amorphous multicomponent oxide with In, Ga and Zn cations in a mole ratio of 3:2:1, Ga atom (bonded to 4 O; 3.02 Å from the defect) at an O vacancy (charge +2; the missing O was bonded to 2 In and 1 Ga; nearest metals In at 2.0 Å, In at 2.4 Å, Ga at 2.6 Å, Ga at 3.0 Å and Ga at 3.4 Å)
functional: LAK on r2SCAN geometries
remark: such values missed their lab check; a learned potential made the glass
⁷¹Ga quadrupolar coupling constant C_Q: -12.0 MHz

Si(100)-(2×1), with one NH2 and one H on each dimer, and every NH2 on the same side of the row, reaction N-H* + InMe3 → N-InMe2* + CH4 (first ligand exchange), 1.18 nm² cell
functional: rev-vdW-DF2//r2SCAN+rVV10
remark: r2SCAN+rVV10 missed its lab check on barriers
activation energy with respect to the adsorbed reactant: 0.97 eV
E_TS − E(separated reactants): 0.13 eV
activation energy of the reverse reaction starting from the adsorbed products: 1.64 eV

a vacancy of B beside an adatom of H in free-standing monolayer h-BN
functional: r2SCAN+rVV10
remark: such values missed their lab check
charge-state transition level (0/-) referenced to the VBM: 1.91 eV
(0/-1) charge transition level relative to the vacuum level: -4.14 eV

reaction in which H₃PO₄ cleaves the B–O bond of the borosilicate glass model fragment B(OH)F-OSi(OH)₃ in an aqueous medium, 3 additional explicit water molecules, 1 M etchant, associative mechanism
functional: ωB97M-V/C-PCM//B3LYP-D4
remark: this method missed its lab check
Gibbs free energy of association of the separated reactants into the reactant complex at 25 °C: 28.1 kJ mol⁻¹
free energy of intermediate 1 (adduct) at 25 °C with respect to the separated reactants: -1.0 kJ mol⁻¹
G_rel of the 2nd TS (2 H transfers, T = 25 °C, zero at isolated reactants): 38.6 kJ mol⁻¹
G_rel of intermediate 2 (adduct, 25 °C, reference: reactants at infinite separation): 43.4 kJ mol⁻¹
ΔG(TS3, B–O cleavage) vs. separated reactants at 25 °C: 47.8 kJ mol⁻¹
Gibbs free energy of the product complex relative to the separated reactants at 25 °C: 25.6 kJ mol⁻¹

bare RuAl(110), intact adsorbed SiH(NMe2)3, coverage 1.00 per nm²
functional: r2SCAN on r2SCAN+rVV10 geometries
remark: at best metastable, as a reacted form is lower
work function after adsorption: 2.99 eV

Si-terminated C54-TiSi₂(111) with subsurface interstitial N, axes a < b < c, 1.5 N atoms/nm², most stable site up to 2.15 Å deep
functional: rev-vdW-DF2
remark: the clean surface is partly reconstructed
N vib. freq. (fixed host, min. of 3 modes): 366 1/cm
vibrational wavenumber of N in the frozen host (intermediate mode of three): 385 1/cm
highest of three vibrational eigenfrequencies with only the N atom free to move: 671 1/cm

amorphous multicomponent oxide with In, Ga and Zn cations in a mole ratio of 3:1:2, Zn atom (bonded to 4 O; 2.72 Å from the defect) at interstitial H (charge -1; as a hydroxyl; nearest metals Ga at 2.4 Å, In at 2.6 Å, Zn at 2.7 Å, In at 2.7 Å and In at 2.9 Å)
functional: HSE06 on r2SCAN geometries
remark: such values missed their lab check; a learned potential made the glass; metals trap two of the electrons, and in HSE06 such forms are almost never as stable as charge +1; includes a lasting rearrangement of the glass
zinc-67 quadrupolar coupling C_Q: 20.6 MHz

unpassivated Ge(111)-2×2 surface with germanium adatoms, reaction BH3(g) → BH2* + H* (dissociative adsorption; BH2 goes to the Ge rest atom and H to the Ge adatom) at an adatom and the nearest rest atom (bare Ge and bare Ge), 1.66 nm² slab cell
functional: HSE06-D3(BJ)//r2SCAN+rVV10
remark: not checked against measurements; other bonds change too
reaction energy ΔE, separated reactants → product: -0.74 eV

Cl atom elimination from CuHCl upon gas-phase electron capture to leave the CuH⁻ anion
functional: PBE0-D3(BJ)//ωB97X-D3(BJ)
remark: not checked against measurements
thermochemical threshold at 0 K: 2.08 eV

decomposition CH₂C* → CHC* + H* over Al-terminated γ-TiAl(110)
functional: RPBE//rev-vdW-DF2
energy barrier for the surface reaction from the adsorbed initial state: 0.71 eV

hcp thallium metal
functional: RPBE + Boltzmann transport with electron-phonon scattering
remark: the phonons aren't converged
a-axis phonon-limited resistivity at 295 K: 31.6 uOhm cm
electron-phonon resistivity at 295 K along [001]: 20.7 uOhm cm
electron-phonon resistivity ρ_e-ph at 295 K (inverse of the orientationally averaged conductivity): 26.9 uOhm cm
carrier mean free path of the electrons at 295 K, as the ρλ product over the electron-phonon resistivity: 4.68 nm

ZnInGaO₄ (IGZO) [R3m, no. 160], Au_In center, ordered approximant, net defect charge +2 e, 1×10²⁶ defects/m³, e-ph scattering omitted
functional: HSE06 (partly with r2SCAN force constants) + T-matrix and Boltzmann transport
remark: the same calculation in r2SCAN missed its lab check on dopants that give free carriers; the defect's scattering is probably a little low; the change in the bonds probably reaches beyond the atoms calculated; the real, disordered material conducts heat much less well
300 K lattice thermal conductivity k_⊥c: 23.3 W m-1 K-1
lattice contribution to the thermal conductivity in the c direction at 300 K: 17.1 W m-1 K-1

process e⁻ + V(OH)₃ → V(OH)₂⁻ + OH (DEA, gas phase)
functional: B2GP-PLYP-D3(BJ)//ωB97X-D3(BJ)
remark: not checked against measurements; a ground state's spin is unsure
thermochemical threshold at 0 K: 3.78 eV

gas-phase reaction Y(NHMe)3 → YH(NHMe)2 + HN=CH2
functional: CCSD(T)//PBE0-D3(BJ)
remark: not checked against measurements; the saddle lies below the separated products
one-step enthalpy of the transition state relative to the reactants at 298 K: 113.7 kJ mol⁻¹

OH-terminated amorphous HfO₂ (6.7 OH nm⁻²), reaction Hf(NEtMe)4 → HfC12H32N4(H)* (in which the surface's O-H bond parts, with what it took from the surface in brackets; Hf(NEtMe)4 = tetrakis(ethylmethylamido)hafnium) at a full inhibitor layer of aniline (bound by aniline + OH* → C6H6N* + H2O; 4.2 per nm²), less one molecule per cell,, in-plane cell area 1.19 nm², pressure of the gas 10 Pa
functional: transition-state theory on optB88-vdW//r2SCAN+rVV10
remark: not checked against measurements; crowded by its periodic images; one patch of a glass that a learned potential made; the product can fall back, so it assumes a further step that takes 1 s; with estimated vibrations
log10 of the net rate per site in s⁻¹ at 150 °C, ignoring competing reactions: -2.2
log10 of the net rate per site in s⁻¹ at 250 °C, ignoring competing reactions: -5.6
log10 of the net rate per site in s⁻¹ at 350 °C, ignoring competing reactions: -8.0

layer of adsorbed OH on aluminum-terminated Al₃Ti (110), simulation cell of 1.4 nm² in the surface plane
functional: RPBE//rev-vdW-DF2
remark: not checked against measurements; the surface itself rearranges; at best metastable in rev-vdW-DF2; may be far too high, as forms that rebuild the surface were set aside
mean formation energy per adsorbate at 17.1 per nm², against H₂O(g) and H₂(g): -0.79 eV

amorphous multicomponent oxide with In, Ga and Zn cations in a mole ratio of 4:2:3, In atom (with a share of the trapped electrons; neighbours O at 2.13, 2.23, 2.26, 2.26 and 2.31 Å; nearest metal In at 2.75 Å; 2.09 Å from the defect) at an O vacancy holding one H (charge -1; as H on metal; the missing O was bonded to 3 In; nearest metals In at 1.4 Å, In at 2.1 Å, In at 2.3 Å, Zn at 2.9 Å and Zn at 3.3 Å)
functional: DFT-r2SCAN
remark: not checked against measurements; a learned potential made the glass; it may ionize in a larger cell; metals trap two of the electrons, and in HSE06 such forms are almost never as stable as charge +1; without the cell's charged background, about 0.2 eV higher per unit of positive charge; with the core hole its sign may differ
In 1s binding energy shift without final-state effects, relative to the In average in the defect-free film: -0.23 eV
defect-induced initial-state shift in the In 1s binding energy of the same atom: 0.20 eV

O at the asymmetric 52.2° grain boundary (3 -4 0)/(2 -11 10) (Σ75) in fcc Rh, lowest arrangement found, 1.85 solute atoms per nm²
functional: DFT-r2SCAN
remark: the solute changed the boundary's structure
minimum O-Rh distance: 2.00 Å
average Bader charge of the oxygen solutes: -0.88 e
mean Voronoi volume V_Vor per O impurity atom: 12.1 Å³

SiBrCl₂ adsorbate on TaSi₂(101̄2), Si-terminated
functional: r2SCAN+rVV10//rev-vdW-DF2
remark: the same calculation in rev-vdW-DF2 missed its lab check; some starts fell apart, so it may be short-lived
E_f (vs. HCl(g), SiH₄(g), HBr(g), H₂(g)): -3.40 eV

4H-carborundum, F_C–P_Si complex, 4H polytype, charge +2, on the C site with 4 Si at 1.89 Å and the Si site with 4 C at 1.89 to 1.90 Å, atom: P with 3 C at 1.83 to 1.87 Å, part of the defect
functional: DFT-r2SCAN
ground-state Bader charge of P: 1.37 e

α-cristobalite SiO2(101) with 4.9 OCH3 per nm², reaction SiMe3(NMe2) → SiMe3* + NMe2* (opening one of the surface's Si-O bonds; SiMe3(NMe2) = (dimethylamino)trimethylsilane), 1.63 nm² cell, gas at 10 Pa
functional: transition-state theory on r2SCAN+rVV10
remark: this method missed its lab check on sticking probabilities; a lower path may exist; a lower, reacted state exists; with estimated vibrations
lg(A/s⁻¹) for the forward reaction of the adsorbed reactant, T = 250 °C: 8.8
log k (base 10, k in s⁻¹) for the surface reaction from the adsorbed state at 250 °C: -21.0

amorphous oxide of In and Ga in the atomic ratio 3:1, O atom (bonded to 2 In and 1 Ga at 1.84 to 2.15 Å) (the higher in coupling of 2 such), melt-quench model no. 3, without defects
functional: LAK on r2SCAN geometries
remark: such values missed their lab check; a learned potential made the glass
electric quadrupole coupling constant C_Q of the O-17 nucleus: 4.58 MHz

diamond (Fd-3m) with N on 1.56% of the C sites (2.8×10²¹ cm⁻³), periodic array of neutral dopants, at the undoped r2SCAN lattice, site symmetry 3m, no spin-orbit coupling
functional: TASK on r2SCAN geometries
remark: not checked against measurements
shift due to doping of the lowest-lying minority-spin state of the split conduction band minimum (CBM): -0.442 eV
spectral weight of the lowest minority-spin CBM-derived level: 32 %
dopant-induced shift ΔE of the second-lowest sublevel of the minority-spin conduction-band edge: -0.084 eV
spectral weight of the second-lowest-energy component of the split conduction band minimum in the minority-spin channel: 48 %
shift on doping of the third-lowest level into which the conduction band edge splits (minority spin): 0.505 eV
spectral weight of the third-lowest level into which the conduction band edge splits (minority spin): 14 %

amorphous oxide of In and Ga in the atomic ratio 2:1, O atom (of a hydroxyl; neighbours In at 2.11 Å (which has 5 O), In at 2.25 Å (5 O), In at 2.31 Å (6 O); H at 0.989 Å; 0.99 Å from the defect) at interstitial H (charge +1; as a hydroxyl; nearest metals In at 2.5 Å, In at 2.6 Å, Ga at 2.6 Å, In at 2.6 Å and In at 2.7 Å)
functional: HSE06 on r2SCAN geometries
remark: such values missed their lab check; a learned potential made the glass
electric quadrupole coupling constant C_Q of the O-17 nucleus: -4.31 MHz
EFG asymmetry parameter η: 0.56